First-principles data

compound  system  functional  remark  transition-state enthalpy at 298 K (relative to the separated reactants, doublet path, step 2 of 2) [kJ/mol]
gas-phase reaction WCl5 + Si(OCH3)(OSiH3)3 → W(OSi(OSiH3)3)Cl4 + CH3Cl  second reactant: a molecular model of a methoxy group; surface modeled: silica  ωB97M-V//ωB97X-D3(BJ)  not checked against measurements; strong spin-orbit coupling is left out  84.2